{"compound": "MgPd3In3", "space_group": "R-3m", "method": "r²SCAN+SOC", "electronic density of states near the Fermi level (within about 0.4 eV) [states/eV per atom]": 0.386}